DFT results

- monoclinic Zn3NaCsO4 (Cm): MACE-MPA-0 (machine-learned potential) cell volume per atom 15.0 Å³ per atom
- tetragonal Ag12NbZrSb2 (I4/mmm): PBEsol (remark: without LO-TO splitting) maximum zone-center phonon frequency (no LO-TO splitting) 177 cm⁻¹
- YIrAgAl5 (C2/m), +1% uniaxial strain along [010]: SevenNet-0 (machine-learned potential) cell volume per atom 18.4 Å³ per atom
- tetragonal MnCsSb (P4/nmm), cell parameters taken from RbMnSb: GW (G0W0@HSE06) calculated minimum vertical band gap 1.161 eV
- tetragonal PbLa (I4_1/amd): PET-OMat-S (machine-learned potential) cell volume per atom 32.5 Å³ per atom
- Y8C2BiP3 (Amm2): PBEsol average DOS within approximately ±0.4 eV of the Fermi level 0.666 states/eV per atom
- monoclinic Mo3WS7Te (Pm): GFN1-xTB (tight binding) (remark: doubtful: it relaxed to a cell whose proportions differ from the given one's by over 8%) cell volume per atom 17.9 Å³ per atom
- monoclinic PbInSb (Cm): TM average DOS within approximately ±0.4 eV of the Fermi level 0.480 states/eV per atom
- rhombohedral ReCaF6 (R-3), -0.8% axial strain in the [0001] direction: SevenNet-0 (machine-learned potential) (remark: doubtful) cell volume per atom 19.2 Å³ per atom
- Mn2CoAl3 (P4/mmm): PBEsol lowest Γ-point phonon frequency excluding acoustic modes (imaginary reported as negative) 158.1 cm⁻¹
- orthorhombic In2BiLaO6 (Pmn2_1): HSE06+BSE refractive index at λ = 589 nm from the Bethe–Salpeter equation 2.447
- monoclinic GaIn3TeS3 (Pm), (001) biaxial strain, ε = +1%: HSE06 calculated minimum vertical band gap 2.090 eV